Relaxed structures from a DFT study of interstitial O near the interface of amorphous HfO2 on amorphous Al2O3

They can include metastable forms and reference structures, such as a clean host or a free molecule. Learned potentials proposed many of the starting structures, and made any amorphous part.

A periodic cell (Al52Hf40O159, charge +1, net moment 1 μB), relaxed in HSE06:
251
Lattice="11 0 0 0 11 0 0 0 23.3476" pbc="T T T"
Al 3.304 7.114 0.098
O 0.781 4.491 0.169
Hf 0.059 6.522 0.265
Hf 1.203 9.476 0.354
O 2.438 0.128 0.548
Hf 4.698 2.268 0.492
O 9.671 3.046 0.55
O 3.778 5.407 0.539
O 7.209 7.255 0.556
Hf 8.141 1.841 0.821
Hf 4.528 9.968 1.042
Hf 8.093 8.93 1.087
O 1.76 7.575 1.175
O 10.081 8.211 1.157
O 4.443 7.774 1.384
O 8.59 10.983 1.45
O 7.45 4.957 1.583
O 1.029 1.929 1.684
O 6.335 9.78 1.824
Hf 5.335 5.77 1.915
O 4.392 1.093 2.029
O 5.046 3.708 1.988
O 10.174 5.6 1.991
Hf 0.088 3.746 2.181
O 0.878 9.855 2.343
O 7.02 1.73 2.599
O 3.426 9.896 2.693
Hf 2.343 0.698 2.779
O 1.63 4.414 3.089
Hf 2.884 7.965 3.12
Hf 10.642 8.367 3.17
O 8.46 9.033 3.168
Hf 8.432 5.248 3.327
O 3.884 6.239 3.354
Hf 7.395 10.877 3.383
O 9.548 3.475 3.547
O 6.604 6.449 3.487
Hf 5.292 2.599 3.711
O 1.144 7.207 3.711
O 3.473 1.816 4.15
O 9.412 6.948 4.174
O 7.097 3.948 4.335
O 8.969 0.567 4.48
O 1.254 0.845 4.455
O 4.529 4.209 4.634
Hf 2.616 5.113 4.657
Hf 7.464 7.915 4.74
O 6.365 9.735 4.725
O 3.216 8.48 4.994
O 10.755 9.164 4.996
Hf 8.395 2.507 5.076
O 6.466 1.542 5.16
Hf 10.76 0.112 5.504
O 1.889 3.487 5.597
Hf 5.72 5.541 5.669
O 7.745 6.032 5.754
O 5.759 7.569 5.86
Hf 4.645 9.269 6.036
O 4.179 0.247 6.081
Hf 2.627 1.611 6.12
O 1.333 6.043 6.056
Hf 10.528 7.175 6.096
O 10.272 2.074 6.2
O 10.06 5.09 6.15
O 8.569 8.598 6.225
O 3.816 5.832 6.495
O 1.404 0.018 6.838
O 8.101 3.174 6.925
O 4.336 2.798 7.001
Hf 0.632 4.124 7.043
Hf 5.641 1.225 7.211
O 0.908 8.203 7.322
O 9.891 10.62 7.416
O 7.719 0.817 7.531
O 6.279 5.002 7.539
Hf 8.427 5.112 7.5
Hf 7.922 9.829 7.588
Hf 2.547 6.957 7.664
O 5.881 10.103 7.679
O 1.593 2.419 7.85
O 3.706 8.687 7.848
O 9.582 6.931 7.865
Hf 9.413 1.801 8.105
O 10.058 3.81 8.432
O 1.509 5.33 8.41
Hf 0.63 9.935 8.371
Hf 4.859 4.034 8.619
O 3.866 0.779 8.655
O 5.983 2.366 8.93
O 4.116 5.895 9.316
O 10.975 0.809 9.377
O 8.376 9.241 9.38
Hf 4.28 9.925 9.427
O 8.371 5.491 9.546
Hf 2.217 1.646 9.614
O 3.176 3.507 9.7
O 2.116 10.344 9.741
O 2.215 7.311 9.914
Hf 9.406 7.343 9.873
O 10.979 8.69 9.922
O 8.866 2.195 10.014
O 5.786 8.467 10.023
Hf 2.192 5.243 10.299
O 5.852 10.956 10.413
Hf 9.576 4.076 10.535
O 0.761 3.838 10.57
O 5.61 3.993 10.795
Hf 5.594 1.905 10.876
Hf 4.542 7.141 10.868
O 10.489 6.074 11.028
Hf 7.238 9.619 11.077
O 3.716 1.474 11.242
O 3.624 8.952 11.225
Hf 10.181 0.866 11.301
Hf 1.513 8.898 11.335
O 8.36 7.888 11.511
O 1.276 1.476 11.572
O 8.236 0.287 11.772
O 3.202 5.989 12.015
O 6.133 6.501 12.029
O 10.16 2.717 12.132
O 8.238 4.452 12.06
Al 6.508 4.759 12.057
O 10.985 10.138 12.102
Al 0.86 3.2 12.221
Al 2.726 1.24 12.716
O 6.461 2.094 12.7
Al 10.725 6.306 12.774
O 1.099 7.479 12.822
Al 7.464 7.341 12.981
O 6.803 9.104 13.005
O 0.624 4.809 13.1
O 2.126 10.492 13.225
Al 8.109 1.343 13.329
O 2.245 2.957 13.323
O 9.05 6.358 13.583
Al 2.723 6.673 13.613
O 4.212 0.704 13.691
O 9.801 0.736 13.686
O 6.565 4.613 13.856
Al 0.332 10.689 13.855
Al 8.354 4.559 13.967
O 3.529 8.245 14.01
Al 5.621 1.577 14.194
O 8.621 2.827 14.296
Al 3.561 10.061 14.285
O 7.004 0.493 14.528
O 4.354 5.911 14.496
Al 1.511 4.171 14.632
Al 6.815 9.729 14.665
O 0.863 1.254 14.811
O 6.733 7.323 14.751
Al 10.214 2.143 14.889
Al 4.88 7.571 15.021
Al 5.358 4.641 15.116
O 1.925 5.929 15.054
O 10.835 9.671 15.223
O 10.841 3.835 15.344
O 5.165 9.536 15.32
O 5.218 2.834 15.385
O 8.222 9.19 15.594
O 8.426 5.216 15.804
O 3.05 10.846 15.812
Al 2.224 1.446 15.889
O 2.462 3.304 15.887
Al 8.207 7.318 15.866
O 9.975 7.107 16.209
O 9.646 1.224 16.301
Al 9.331 10.426 16.307
Al 10.255 5.214 16.416
Al 0.059 8.478 16.512
O 4.284 7.392 16.692
Al 2.312 6.362 16.78
O 5.832 4.905 16.875
Al 4.339 10.366 17.029
Al 5.498 2.446 17.144
O 1.641 8.012 17.204
O 5.292 0.779 17.339
O 7.245 2.882 17.338
Al 7.611 4.688 17.312
O 0.749 5.588 17.307
Al 8.488 1.661 17.519
O 7.355 7.179 17.477
O 2.353 1.681 17.592
O 10.306 9.693 17.627
O 8.004 10.984 17.58
Al 2.503 3.509 17.682
Al 5.61 7.643 17.813
O 3.198 5.243 17.851
O 9.648 4.426 17.956
O 5.508 9.365 18.064
O 2.958 10.202 18.314
O 4.351 3.193 18.382
Al 4.877 5 18.432
Al 6.9 10.25 18.692
Al 2.128 8.738 18.755
O 1.216 3.666 18.911
Al 2.307 0.692 19.005
Al 0.164 5.151 18.968
O 9.084 2.065 19.094
O 7.646 5.133 19.055
O 5.312 6.585 19.168
Al 8.059 6.974 19.232
Al 10.594 10.421 19.207
O 0.577 0.862 19.369
O 9.788 6.828 19.512
O 7.734 8.874 19.473
Al 8.844 3.836 19.559
O 0.652 9.08 19.696
O 1.147 6.297 19.961
O 3.064 7.965 20.011
O 6.735 0.426 20.091
O 2.635 2.03 20.172
Al 0.773 2.514 20.181
O 5.359 4.41 20.239
Al 3.966 3.19 20.334
O 9.424 10.807 20.427
Al 8.28 1.304 20.522
O 10.369 4.041 20.53
Al 0.037 7.595 20.466
Al 2.706 6.293 20.792
O 3.882 10.553 20.776
O 2.604 0.006 20.854
O 7.853 3.06 20.851
Al 5.79 6.057 20.941
O 7.303 6.989 20.938
O 2.995 4.509 21.111
Al 7.339 8.714 21.184
Al 4.104 8.69 21.268
Al 5.459 0.321 21.363
O 5.052 2.189 21.362
O 5.741 9.375 21.474
Al 6.377 3.472 21.618
O 4.384 6.914 21.721
O 0.499 2.382 21.956
O 0.105 8.06 22.181
Al 9.537 10.673 22.175
O 8.449 1.04 22.311
Al 10.394 3.826 22.411
O 6.455 5.088 22.351
O 1.978 6.322 22.438
O 8.424 9.32 22.436
O 9.472 5.482 22.695
O 3.199 8.915 22.837
Al 2.528 4.534 22.897
O 0.084 10.935 22.916
O 5.257 0.373 23.103
O 2.859 2.769 23.212
Al 1.376 1.518 23.294
O 6.591 2.725 23.273
Al 7.802 5.692 23.332

A periodic cell (Al52Hf40O159, charge +1, net moment 1 μB), relaxed in HSE06:
251
Lattice="11 0 0 0 11 0 0 0 23.3476" pbc="T T T"
Al 7.788 5.701 0.009
Al 3.273 7.103 0.132
O 0.762 4.497 0.163
Hf 0.038 6.527 0.264
Hf 1.166 9.475 0.368
O 2.402 0.13 0.514
Hf 4.691 2.27 0.464
O 9.664 3.061 0.534
O 3.754 5.404 0.559
O 7.163 7.25 0.592
Hf 8.152 1.839 0.818
Hf 4.495 9.979 1.038
O 10.054 8.225 1.145
Hf 8.062 8.933 1.078
O 1.726 7.57 1.199
O 4.421 7.773 1.408
O 8.584 10.978 1.452
O 7.439 4.957 1.601
O 1.003 1.935 1.682
O 6.312 9.805 1.798
Hf 5.325 5.775 1.923
O 4.378 1.075 1.987
O 5.038 3.7 1.976
O 10.163 5.616 2.001
Hf 0.071 3.76 2.174
O 0.838 9.871 2.344
O 7.017 1.729 2.592
O 3.383 9.899 2.682
Hf 2.327 0.71 2.769
O 1.615 4.417 3.088
Hf 2.865 7.965 3.134
Hf 10.617 8.367 3.162
O 8.431 9.025 3.158
Hf 8.418 5.247 3.346
O 3.865 6.238 3.362
Hf 7.385 10.879 3.382
O 9.536 3.475 3.543
O 6.58 6.439 3.504
Hf 5.296 2.603 3.701
O 1.121 7.22 3.735
O 3.477 1.811 4.129
O 9.398 6.953 4.176
O 7.086 3.937 4.339
O 8.965 0.56 4.473
O 1.255 0.846 4.452
O 4.526 4.207 4.627
Hf 2.614 5.102 4.656
Hf 7.454 7.914 4.743
O 6.346 9.727 4.71
O 3.212 8.483 5.001
O 10.735 9.164 4.99
O 6.467 1.528 5.149
Hf 8.393 2.498 5.074
Hf 10.758 0.109 5.499
O 1.887 3.477 5.591
Hf 5.716 5.537 5.669
O 7.745 6.019 5.741
O 5.758 7.565 5.874
Hf 4.646 9.269 6.038
O 4.182 0.247 6.074
Hf 2.628 1.605 6.112
O 10.065 5.085 6.141
O 1.338 6.035 6.057
Hf 10.541 7.171 6.082
O 10.268 2.067 6.194
O 8.554 8.599 6.226
O 3.816 5.821 6.499
O 1.406 0.013 6.83
O 8.102 3.172 6.921
O 4.342 2.798 6.995
Hf 0.636 4.121 7.043
Hf 5.642 1.224 7.209
O 0.915 8.201 7.313
O 9.894 10.617 7.412
O 7.722 0.817 7.526
O 6.285 5.003 7.539
Hf 8.432 5.11 7.493
Hf 7.924 9.829 7.592
Hf 2.551 6.954 7.666
O 5.883 10.102 7.676
O 1.598 2.413 7.841
O 9.59 6.929 7.853
O 3.71 8.684 7.85
Hf 9.416 1.798 8.102
O 10.062 3.806 8.427
O 1.51 5.328 8.41
Hf 0.635 9.933 8.367
O 3.871 0.773 8.645
Hf 4.864 4.033 8.619
O 5.986 2.363 8.929
O 4.122 5.895 9.317
O 10.98 0.806 9.372
O 8.386 9.238 9.38
Hf 4.288 9.922 9.426
O 8.382 5.488 9.54
Hf 2.224 1.645 9.608
O 3.178 3.509 9.691
O 2.122 10.341 9.736
O 2.214 7.307 9.91
Hf 9.416 7.338 9.866
O 10.986 8.688 9.917
O 8.87 2.193 10.012
O 5.796 8.464 10.023
Hf 2.194 5.242 10.299
O 5.862 10.952 10.409
Hf 9.581 4.072 10.535
O 0.766 3.83 10.564
O 5.615 3.989 10.796
Hf 5.608 1.901 10.876
Hf 4.554 7.135 10.87
O 10.5 6.07 11.022
Hf 7.249 9.614 11.076
O 3.725 1.478 11.226
O 3.632 8.947 11.22
Hf 10.192 0.861 11.299
Hf 1.52 8.894 11.332
O 8.37 7.88 11.503
O 1.287 1.472 11.566
O 8.248 0.282 11.77
O 3.21 5.986 12.012
O 6.143 6.494 12.031
O 10.171 2.713 12.13
O 8.244 4.447 12.061
Al 6.512 4.749 12.064
O 10.997 10.135 12.1
Al 0.872 3.194 12.216
Al 2.742 1.236 12.705
O 6.48 2.095 12.697
Al 10.735 6.301 12.77
O 1.109 7.475 12.819
Al 7.479 7.335 12.977
O 6.821 9.098 13.002
O 0.641 4.805 13.089
O 2.141 10.489 13.217
Al 8.123 1.338 13.329
O 2.259 2.95 13.319
O 4.246 0.689 13.647
O 9.061 6.352 13.577
Al 2.732 6.667 13.612
O 9.816 0.733 13.685
O 6.569 4.597 13.862
Al 0.347 10.688 13.855
Al 8.361 4.554 13.974
O 3.549 8.237 14
Al 5.638 1.569 14.188
O 8.631 2.821 14.297
Al 3.585 10.059 14.262
O 7.018 0.484 14.524
O 4.364 5.892 14.496
Al 1.517 4.17 14.628
O 6.745 7.324 14.747
Al 6.834 9.718 14.665
O 0.88 1.255 14.807
Al 10.229 2.143 14.883
Al 4.891 7.554 15.017
Al 5.366 4.622 15.128
O 1.93 5.924 15.052
O 10.849 9.67 15.222
O 10.843 3.841 15.332
O 5.178 9.533 15.313
O 5.232 2.803 15.404
O 8.238 9.19 15.603
O 8.428 5.217 15.8
O 3.096 10.881 15.777
Al 2.238 1.455 15.888
O 2.456 3.309 15.892
Al 8.215 7.315 15.87
O 9.986 7.102 16.204
O 9.687 1.234 16.306
Al 9.351 10.434 16.315
Al 10.259 5.215 16.415
Al 0.066 8.474 16.51
O 4.29 7.377 16.683
Al 2.31 6.338 16.782
O 5.843 4.894 16.88
Al 4.353 10.35 17
Al 5.525 2.422 17.169
O 1.64 7.982 17.192
Al 7.626 4.698 17.327
O 0.753 5.558 17.317
O 5.332 0.746 17.398
O 7.268 2.88 17.368
Al 8.542 1.683 17.532
O 7.357 7.17 17.472
O 8.032 0.01 17.563
O 2.419 1.682 17.592
O 10.331 9.695 17.63
Al 2.506 3.506 17.692
Al 5.612 7.634 17.807
O 9.625 4.439 17.946
O 3.202 5.231 17.867
O 5.507 9.354 18.041
O 2.932 10.165 18.232
O 4.374 3.182 18.392
Al 4.889 4.988 18.442
Al 6.882 10.294 18.638
Al 2.135 8.71 18.738
O 1.189 3.622 18.903
Al 2.47 0.706 19.011
Al 0.166 5.11 18.984
O 9.168 2.085 19.102
O 7.638 5.147 19.074
O 5.316 6.583 19.164
Al 8.037 7 19.238
Al 10.664 10.401 19.214
O 0.724 0.771 19.41
O 7.696 8.907 19.445
O 9.755 6.877 19.516
Al 8.852 3.863 19.569
O 0.68 9.041 19.701
O 1.125 6.279 19.968
O 3.076 7.91 19.986
O 6.825 0.453 20.072
O 4.108 0.12 20.178
O 2.65 2.015 20.238
Al 0.88 2.438 20.185
O 5.348 4.419 20.248
Al 3.954 3.182 20.353
O 9.483 10.811 20.422
Al 8.357 1.317 20.514
O 10.345 4.142 20.536
Al 0.021 7.584 20.468
Al 2.682 6.269 20.793
O 3.234 10.349 20.764
O 7.878 3.06 20.851
Al 5.78 6.061 20.94
O 7.259 7.037 20.94
O 2.984 4.508 21.127
Al 7.263 8.764 21.138
Al 5.565 0.378 21.326
Al 4.048 8.636 21.3
O 5.094 2.227 21.38
O 5.635 9.438 21.379
Al 6.404 3.487 21.617
O 4.378 6.902 21.746
O 0.466 2.39 21.937
O 0.085 8.071 22.184
Al 9.521 10.648 22.166
O 8.45 1.03 22.306
Al 10.377 3.849 22.382
O 6.466 5.096 22.35
O 1.962 6.33 22.445
O 8.341 9.341 22.416
O 9.45 5.506 22.713
Al 2.511 4.535 22.906
O 3.174 8.889 22.873
O 0.059 10.935 22.916
O 5.175 0.356 23.031
O 2.839 2.771 23.219
Al 1.338 1.532 23.293
O 6.601 2.715 23.277

A periodic cell (Al52Hf40O159), relaxed in HSE06:
251
Lattice="11 0 0 0 11 0 0 0 23.3476" pbc="T T T"
Al 3.327 7.139 0.023
O 0.78 4.505 0.155
Hf 0.068 6.542 0.253
Hf 1.22 9.485 0.357
O 2.444 0.158 0.548
Hf 4.715 2.31 0.461
O 9.71 3.08 0.522
O 3.78 5.432 0.525
O 7.181 7.264 0.611
Hf 8.2 1.856 0.826
Hf 4.544 9.97 0.951
Hf 8.1 8.947 1.076
O 1.771 7.584 1.169
O 10.097 8.244 1.153
O 4.448 7.803 1.323
O 8.614 10.992 1.489
O 7.487 4.976 1.575
O 1.022 1.933 1.689
O 6.344 9.82 1.782
Hf 5.362 5.813 1.87
O 4.417 1.173 2.03
O 5.085 3.759 1.975
O 10.209 5.641 2.014
Hf 0.099 3.767 2.156
O 0.929 9.831 2.371
O 7.076 1.758 2.636
O 3.477 9.925 2.63
Hf 2.38 0.712 2.762
O 1.654 4.408 3.069
Hf 2.907 8 3.067
Hf 10.677 8.326 3.158
O 8.461 9.021 3.159
Hf 8.442 5.257 3.316
O 3.911 6.278 3.328
Hf 7.41 10.881 3.359
O 9.552 3.478 3.52
O 6.616 6.456 3.49
Hf 5.298 2.625 3.681
O 1.196 7.183 3.713
O 3.491 1.821 4.157
O 9.429 6.951 4.186
O 7.106 3.97 4.336
O 1.275 0.846 4.446
O 8.97 0.555 4.491
O 4.521 4.229 4.62
Hf 2.615 5.158 4.622
Hf 7.475 7.926 4.734
O 6.376 9.748 4.721
O 3.236 8.547 4.941
Hf 8.394 2.505 5.05
O 10.775 9.151 4.98
O 6.453 1.576 5.176
Hf 10.778 0.105 5.485
O 1.909 3.518 5.59
Hf 5.723 5.553 5.647
O 7.749 6.05 5.762
O 5.767 7.584 5.856
Hf 4.653 9.282 6.022
O 4.178 0.261 6.104
Hf 2.63 1.629 6.106
O 10.068 5.093 6.142
O 1.336 6.055 6.063
Hf 10.533 7.182 6.096
O 10.286 2.073 6.178
O 8.583 8.606 6.222
O 3.819 5.875 6.467
O 1.411 0.023 6.837
O 8.12 3.175 6.907
O 4.337 2.808 7.014
Hf 0.645 4.137 7.034
Hf 5.653 1.24 7.2
O 0.921 8.205 7.329
O 9.903 10.623 7.406
O 7.733 0.824 7.519
O 6.276 4.994 7.519
Hf 8.429 5.11 7.484
Hf 7.93 9.838 7.578
Hf 2.56 6.954 7.665
O 5.89 10.116 7.684
O 1.596 2.426 7.847
O 3.707 8.693 7.837
O 9.589 6.929 7.861
Hf 9.432 1.803 8.08
O 10.07 3.811 8.424
O 1.513 5.34 8.417
Hf 0.639 9.938 8.37
Hf 4.878 4.031 8.627
O 3.873 0.792 8.692
O 5.997 2.361 8.936
O 4.122 5.892 9.312
O 10.987 0.807 9.374
O 8.389 9.245 9.37
Hf 4.278 9.926 9.424
O 8.372 5.483 9.531
Hf 2.208 1.648 9.622
O 3.185 3.5 9.7
O 2.119 10.339 9.745
Hf 9.424 7.334 9.865
O 10.997 8.677 9.923
O 8.873 2.184 9.991
O 2.256 7.306 9.955
O 5.779 8.456 10.023
Hf 2.201 5.224 10.303
O 5.839 10.945 10.435
Hf 9.566 4.066 10.523
O 0.769 3.82 10.568
O 5.604 3.985 10.794
Hf 5.566 1.896 10.881
Hf 4.513 7.147 10.877
O 10.493 6.053 11.021
Hf 7.242 9.606 11.06
O 3.634 8.97 11.238
Hf 10.17 0.86 11.294
O 3.694 1.479 11.277
Hf 1.515 8.903 11.363
O 8.354 7.86 11.48
O 1.255 1.469 11.585
O 8.223 0.291 11.763
O 8.219 4.438 12.048
O 3.21 5.931 12.031
O 6.117 6.499 12.035
O 10.139 2.712 12.113
Al 6.49 4.756 12.06
O 10.952 10.117 12.099
Al 0.836 3.196 12.225
Al 2.695 1.237 12.745
O 6.42 2.075 12.709
Al 10.721 6.274 12.774
O 1.097 7.442 12.828
Al 7.477 7.323 12.967
O 6.858 9.092 12.99
O 0.593 4.774 13.118
O 2.113 10.445 13.145
Al 8.09 1.336 13.322
O 2.208 2.936 13.346
O 9.044 6.338 13.565
Al 2.711 6.596 13.633
O 9.8 0.734 13.675
O 4.151 0.722 13.758
O 6.551 4.603 13.853
Al 0.308 10.658 13.857
Al 8.342 4.539 13.964
O 3.516 8.177 13.957
Al 5.596 1.573 14.227
Al 3.535 10.002 14.199
O 8.609 2.806 14.286
O 6.995 0.484 14.522
O 4.346 5.889 14.569
Al 6.84 9.719 14.644
Al 1.489 4.056 14.677
O 6.748 7.31 14.736
O 0.873 1.175 14.847
Al 10.203 2.102 14.898
Al 4.892 7.562 14.988
O 1.903 5.812 15.066
Al 5.392 4.636 15.162
O 5.157 9.513 15.166
O 10.799 9.63 15.202
O 5.248 2.839 15.437
O 10.808 3.783 15.351
O 8.212 9.184 15.624
O 8.405 5.196 15.792
O 2.934 10.608 15.757
Al 8.213 7.298 15.868
Al 2.203 1.251 16.017
O 2.374 3.14 15.97
O 9.982 7.065 16.187
O 9.654 1.215 16.324
Al 10.199 5.152 16.429
Al 9.303 10.421 16.373
Al 0.037 8.456 16.492
O 4.347 7.63 16.679
Al 2.145 6.207 16.798
O 5.083 0.637 16.91
O 5.855 4.973 16.892
Al 4.241 9.944 16.879
Al 5.52 2.38 17.21
O 1.591 7.884 17.155
O 7.251 2.879 17.349
Al 7.625 4.7 17.356
O 0.662 5.456 17.366
O 7.41 7.156 17.486
O 8.024 0.009 17.617
Al 8.53 1.687 17.569
O 10.355 9.698 17.63
O 2.539 1.493 17.715
Al 2.551 3.345 17.746
O 3.177 5.214 17.826
Al 5.698 7.668 17.812
O 9.55 4.36 17.938
O 5.599 9.386 17.955
O 2.986 9.989 18.21
O 5.588 0.848 18.283
O 4.375 3.216 18.364
Al 4.871 5.026 18.427
Al 2.104 8.601 18.701
Al 6.837 10.365 18.733
O 1.198 3.508 18.94
Al 0.168 4.999 19.049
O 9.136 2.061 19.149
O 7.622 5.15 19.105
O 5.321 6.62 19.15
Al 2.761 0.465 19.223
Al 10.725 10.369 19.234
Al 8.019 7.006 19.29
O 0.92 0.6 19.536
O 9.727 6.898 19.534
O 7.608 8.899 19.495
Al 8.813 3.851 19.597
O 0.678 8.964 19.675
O 1.127 6.237 19.954
O 3.052 7.904 19.975
O 2.812 1.966 20.25
Al 1.064 2.262 20.192
O 5.346 4.458 20.236
O 6.812 0.362 20.297
Al 3.998 3.22 20.375
O 9.515 10.798 20.409
O 10.28 4.225 20.543
Al 0.016 7.54 20.472
O 3.821 10.618 20.546
Al 8.33 1.292 20.579
Al 2.697 6.298 20.792
O 7.859 3.048 20.879
Al 5.748 6.105 20.961
O 7.265 7.031 21.003
O 2.984 4.518 21.117
Al 7.247 8.779 21.211
Al 3.992 8.873 21.161
Al 5.299 0.313 21.295
O 5.088 2.266 21.42
Al 6.404 3.493 21.648
O 5.653 9.36 21.638
O 4.335 6.949 21.714
O 0.527 2.408 21.899
Al 9.594 10.638 22.149
O 0.094 8.075 22.177
O 8.591 1.058 22.346
Al 10.408 3.861 22.352
O 6.427 5.107 22.379
O 1.954 6.335 22.432
O 8.411 9.345 22.434
O 9.47 5.53 22.723
O 3.127 8.953 22.793
Al 2.526 4.554 22.898
O 0.126 10.952 22.905
O 5.172 0.425 23.059
O 2.849 2.797 23.235
Al 1.375 1.547 23.296
O 6.648 2.726 23.305
Al 7.799 5.732 23.32
